## TiN(111) with a mixed O/OH termination (O:OH = 2:1) filling all sites of the next N layer, Cl atom (in Cl3Ti; bonded to Ti; one of 3 alike) of the adsorbed product of the step O-H* + TiCl4 → O-TiCl3* + HCl, at a coverage of 1.08/nm²
r²SCAN ΔSCF on r²SCAN+rVV10 geometries results
remark: not checked against measurements; an idealized termination; the product may have lower forms
Cl 2p3/2 binding energy shift relative to Cl bonded to Ti in gas-phase TiCl4 (work function of the adsorbate-free surface added): -4.62 eV
Cl 2p3/2 BE shift, initial-state part (adsorbate-free surface WF added, reference: Cl bonded to Ti in gas-phase TiCl4): -2.44 eV
Cl 2p3/2 BE shift due to final-state effects, referenced to Cl bound to Ti in TiCl4 vapor (WF of the adsorbate-free surface added to the BE): -2.18 eV

## bare β-Si3N4(0001), Cl atom (bonded to Ta; Cl-Ta 2.22 Å) of intact adsorbed TaCl5, coverage 0.67 per nm²
HSE06 ΔSCF on r²SCAN+rVV10 geometries results
remark: not checked against measurements; the surface is metastable, as it has a lower form; partly dissociated, with a bond stretched by over 18%; less sure, as electrons probably drifted into a level that the hole pulls down
EB(Cl 2p3/2) minus mean EB of the 5 Cl bonded to Ta in gaseous TaCl5: -0.41 eV

## clean (111) facet of bixbyite-structured In2O3, Cl atom (bonded to 2 In of the surface) of reacted SiH2Cl2 (split into ClH2Si (on O) and Cl (on In)), at a coverage of 0.56/nm²
HSE06 ΔSCF on r²SCAN+rVV10 geometries results
remark: not checked against measurements; other products may be lower
Cl 2p3/2 XPS chemical shift referenced to the Cl atom bonded to Si in the free SiH2Cl2 molecule: -3.10 eV

## bare (0001)-oriented cobalt surface, Cl atom (in Cl4W; bonded to W, and to 2 Co of the surface; Cl-W 2.43 Å, Cl-surface Co 2.49 to 2.55 Å) of reacted WCl6 (split into Cl4W (on Co) and 2 × Cl (on Co)), at a coverage of 1.19/nm²
RPBE ΔSCF on r²SCAN+rVV10 geometries results
remark: not checked against measurements; other products may be lower
Cl 2p3/2 binding energy shift relative to Cl bonded to W in gas-phase WCl6 (work function of the adsorbate-free surface added): -1.71 eV

## bare (110)-oriented molybdenum surface, Cl atom (bonded to 3 Mo of the surface) of reacted SiH3Cl (split into SiH2 (on Mo), H (on Mo) and Cl (on Mo)), at a coverage of 0.89/nm²
r²SCAN ΔSCF on r²SCAN+rVV10 geometries results
remark: not checked against measurements; other products may be lower
Cl 2p3/2 binding energy shift relative to Cl bonded to Si in gas-phase SiH3Cl (work function of the adsorbate-free surface added): -2.26 eV
Cl 2p3/2 BE shift, initial-state part (adsorbate-free surface WF added, reference: Cl bonded to Si in gas-phase SiH3Cl): 1.25 eV
Cl 2p3/2 BE shift due to final-state effects, referenced to Cl bound to Si in SiH3Cl vapor (WF of the adsorbate-free surface added to the BE): -3.51 eV

## bare α-Al2O3 (0001) substrate, Cl atom (bonded to W, and to Al of the surface; one of 2 alike) of intact adsorbed WOCl4, at a coverage of 0.73/nm²
r²SCAN ΔSCF on r²SCAN+rVV10 geometries results
remark: not checked against measurements; partly dissociated, with a bond stretched by over 18%; at best metastable, as a reacted form is lower; a bond of the surface opens
Cl 2p3/2 XPS chemical shift referenced to the Cl atom bonded to W in the free WOCl4 molecule: -1.31 eV
ΔBE_initial(Cl 2p3/2) vs. Cl bonded to W in WOCl4(g): -0.81 eV
screening contribution to the Cl 2p3/2 binding energy shift with respect to Cl bound to W in gaseous WOCl4: -0.50 eV

## clean monoclinic HfO2(-111) slab, Cl atom (bonded to Si; one of 3 alike) of intact adsorbed Si2Cl6, at a coverage of 0.76/nm²
PBEsol ΔSCF on r²SCAN+rVV10 geometries results
remark: not checked against measurements; at best metastable, as a reacted form is lower
Cl 2p3/2 XPS chemical shift referenced to the Cl atom bonded to Si in the free Si2Cl6 molecule: -1.69 eV

## NH2/H-terminated AlN(10-10) (one NH2 on each top-layer Al, one H on each top-layer N), Cl atom (bonded to Al; accepting 2 H bonds from N) of intact adsorbed AlMe2Cl, at a coverage of 1.08/nm²
PBEsol ΔSCF on r²SCAN+rVV10 geometries results
remark: not checked against measurements
gas-phase-referenced Cl 2p3/2 CLS (Me2AlCl, Cl bonded to Al): -2.40 eV

## Si(111), with one CH3 on each top Si atom, Cl atom (in ClF, which has no bond to the surface; bonded to F) of reacted ClF3 (split into ClF (with no bond to the surface), CH3F (with CH3 from the slab, with no bond to the surface) and F (on Si)), coverage 0.87 per nm²
r²SCAN ΔSCF on r²SCAN+rVV10 geometries results
remark: not checked against measurements; other products may be lower; less sure, as electrons probably drifted into a level that the hole pulls down; a charge-transfer final state, so the main line may lie higher
chlorine 2p3/2 core-electron binding energy shift (ΔCEBE) from Cl bonded to 3 F in gaseous ClF3: -9.27 eV
final-state effect on the Cl 2p3/2 core-electron binding energy shift from Cl bonded to 3 F in gaseous ClF3: -4.44 eV

## bare GaAs (110) substrate, Cl atom (bonded to Zr, and to Ga of the surface; one of 2 alike) of intact adsorbed ZrCl4, at a coverage of 0.74/nm²
HSE06 ΔSCF on r²SCAN+rVV10 geometries results
remark: not checked against measurements
Cl 2p3/2 XPS chemical shift referenced to the Cl atom bonded to Zr in the free ZrCl4 molecule: -2.19 eV

## hydroxyl-covered hexagonal La2O3(0001) bearing 10.0 OH groups per square nanometer, Cl atom (in Cl3Zr; bonded to Zr, and to La of the surface; accepting 2 H bonds from O; one of 2 alike) of the adsorbed product of the step O-H* + ZrCl4 → O-ZrCl3* + HCl, at a coverage of 0.83/nm²
PBEsol ΔSCF on r²SCAN+rVV10 geometries results
remark: not checked against measurements; one of several forms of this termination; the surface is metastable, as it has a lower form; the product may have lower forms; a little less sure, as it converged slowly
Cl 2p3/2 XPS chemical shift referenced to the Cl atom bonded to Zr in the free ZrCl4 molecule: -3.75 eV

## Si0.5Ge0.5(100)-(2×1), with one H on each dimer atom, Cl atom (in Cl3In; bonded to In; one of 2 alike) of reacted InCl3 (inserted into a surface Ge-Si bond), coverage 0.82 per nm²
PBEsol ΔSCF on r²SCAN+rVV10 geometries results
remark: not checked against measurements; one random arrangement of the alloy; other products may be lower
Cl 2p3/2 XPS chemical shift referenced to the Cl atom bonded to In in the free InCl3 molecule: -3.24 eV

## bare (111)-oriented aluminum surface, Cl atom (bonded to 2 Al of the surface) of reacted ClF3 (split into Cl (on Al) and 3 × F (on Al)), at a coverage of 0.91/nm²
RPBE ΔSCF on r²SCAN+rVV10 geometries results
remark: not checked against measurements; other products may be lower
shift in Cl 2p3/2 core ionisation energy (binding energy plus adsorbate-free surface work function) relative to chlorine attached to 3 F in ClF3 gas: -9.26 eV

## bare InP (110) substrate, Cl atom (bonded to In of the surface) of reacted SiH2Cl2 (split into ClH2Si (on P) and Cl (on In)), at a coverage of 0.68/nm²
PBEsol ΔSCF on r²SCAN+rVV10 geometries results
remark: not checked against measurements; other products may be lower
Cl 2p3/2 XPS chemical shift referenced to the Cl atom bonded to Si in the free SiH2Cl2 molecule: -3.84 eV

## gaseous dichlorodimethylsilane (SiMe2Cl2), Cl atom (bonded to Si; one of 2 alike), isolated molecule
all-electron r²SCAN ΔSCF on r²SCAN+rVV10 geometries results
Cl 2p3/2 XPS chemical shift referenced to the Cl atom bonded to H in the free HCl molecule: -1.56 eV

## clean monoclinic ZrO2(-111) slab, Cl atom (in Cl3Ge; bonded to Ge, and to Zr of the surface; one of 2 alike) of reacted GeCl4 (split into Cl3Ge (on O and Zr) and Cl (on Zr)), at a coverage of 0.75/nm²
HSE06 ΔSCF on r²SCAN+rVV10 geometries results
remark: not checked against measurements; other products may be lower
Cl 2p3/2 XPS chemical shift referenced to the Cl atom bonded to Ge in the free GeCl4 molecule: -1.10 eV

## clean NiSi(010) surface (indexed in Pnma with b as the shortest axis), Cl atom (in Cl4W; bonded to W, and to Ni of the surface; Cl-W 2.31 Å, Cl-surface Ni 2.29 Å) of reacted WCl5 (split into Cl4W (on Ni and Si) and Cl (on Si)), at a coverage of 0.89/nm²
r²SCAN ΔSCF on r²SCAN+rVV10 geometries results
remark: not checked against measurements; the thin slab distorts; the surface is metastable, as it has a lower form; other products may be lower
Cl 2p3/2 binding energy shift relative to Cl bonded to H in gas-phase HCl (work function of the adsorbate-free surface added): -3.59 eV
Cl 2p3/2 BE shift, initial-state part (adsorbate-free surface WF added, reference: Cl bonded to H in gas-phase HCl): 0.49 eV
Cl 2p3/2 BE shift due to final-state effects, referenced to Cl bound to H in HCl vapor (WF of the adsorbate-free surface added to the BE): -4.08 eV

## Ir(111)-(2×2)-O (θ = 1/4, fcc sites), Cl atom (in C2H6ClSi; bonded to Si, and to Ir of the surface) of reacted SiMe2Cl2 (split into C2H6ClSi (on Ir and O) and Cl (on Ir)), at a coverage of 0.98/nm²
r²SCAN ΔSCF on r²SCAN+rVV10 geometries results
remark: not checked against measurements; other products may be lower
core-level Cl 2p3/2 binding-energy shift (relative to Cl bonded to Si in gaseous SiMe2Cl2, after adding the adsorbate-free surface's work function): -1.11 eV
initial-state part of the Cl 2p3/2 shift (relative to Cl bonded to Si in gaseous SiMe2Cl2, after adding the adsorbate-free surface's work function): 1.61 eV
final-state (screening) part of the Cl 2p3/2 shift (relative to Cl bonded to Si in gaseous SiMe2Cl2, after adding the adsorbate-free surface's work function): -2.72 eV

## bare (110)-oriented niobium surface, Cl atom (in Cl4Mo; bonded to Mo, and to 3 Nb of the surface; one of 4 alike) of the adsorbed product of the step MoCl5 → MoCl4* + Cl*, at a coverage of 0.81/nm²
PBEsol ΔSCF on r²SCAN+rVV10 geometries results
remark: not checked against measurements; the product may have lower forms
Cl 2p3/2 binding energy shift relative to Cl bonded to H in gas-phase HCl (work function of the adsorbate-free surface added): -2.75 eV

## bare (0001)-oriented titanium surface, Cl atom (in Cl4Mo; bonded to Mo, and to 3 Ti of the surface; one of 3 alike) of the adsorbed product of the step MoCl5 → MoCl4* + Cl*, at a coverage of 0.84/nm²
r²SCAN ΔSCF on r²SCAN+rVV10 geometries results
remark: not checked against measurements; the product may have lower forms
Cl 2p3/2 binding energy shift relative to Cl bonded to H in gas-phase HCl (work function of the adsorbate-free surface added): -2.78 eV
Cl 2p3/2 BE shift, initial-state part (adsorbate-free surface WF added, reference: Cl bonded to H in gas-phase HCl): 1.42 eV
Cl 2p3/2 BE shift due to final-state effects, referenced to Cl bound to H in HCl vapor (WF of the adsorbate-free surface added to the BE): -4.20 eV

## SiO2(101) (α-cristobalite, single SiOH: 4.9 nm⁻²), Cl atom (in AlCl; bonded to Al) of the adsorbed product of the step O-H* + O-AlCl2* → (O)2AlCl* + HCl (earlier: AlCl3 monomer binds at O-H and loses Cl as HCl), at a coverage of 0.61/nm²
PBEsol ΔSCF on r²SCAN+rVV10 geometries results
remark: not checked against measurements; the product may have lower forms
Cl 2p3/2 XPS chemical shift referenced to the Cl atom bonded to Al in the free AlCl3 molecule: -1.47 eV

## bare (111)-oriented rhodium surface, Cl atom (bonded to Ta, and to Rh of the surface; one of 2 alike) of intact adsorbed TaCl5, at a coverage of 1.01/nm²
r²SCAN ΔSCF on r²SCAN+rVV10 geometries results
remark: not checked against measurements
ΔEB(Cl 2p3/2) + Φ(adsorbate-free surface), relative to the average over 5 Cl bonded to Ta in gaseous TaCl5: -2.04 eV
initial-state part of the Cl 2p3/2 shift (relative to Cl bonded to Ta in gaseous TaCl5, a mean over 5 such atoms, after adding the adsorbate-free surface's work function): 0.53 eV
final-state (screening) part of the Cl 2p3/2 shift (relative to Cl bonded to Ta in gaseous TaCl5, a mean over 5 such atoms, after adding the adsorbate-free surface's work function): -2.57 eV

## W(110) surface with a 1/2 ML (2×1) oxygen overlayer in threefold sites, Cl atom (bonded to 3 W of the surface) of the adsorbed product of the step MoO2Cl2 → MoO2Cl* + Cl*, at a coverage of 0.88/nm²
RPBE ΔSCF on r²SCAN+rVV10 geometries results
remark: not checked against measurements; the product may have lower forms
Cl 2p3/2 binding energy shift relative to Cl bonded to Mo in gas-phase MoO2Cl2 (work function of the adsorbate-free surface added): -2.31 eV

## bare wurtzite ZnO(10-10), Cl atom (in Cl3Si; bonded to Si; Cl-Si 2.02 Å; one of 2 alike) of the adsorbed product of the step Si2Cl6 → SiCl3* + SiCl3* (SiCl3 = trichlorosilyl), coverage 0.75 per nm²
HSE06 ΔSCF on r²SCAN+rVV10 geometries results
remark: not checked against measurements; the product may have lower forms
Cl 2p3/2 XPS chemical shift referenced to the Cl atom bonded to Si in the free Si2Cl6 molecule: -0.99 eV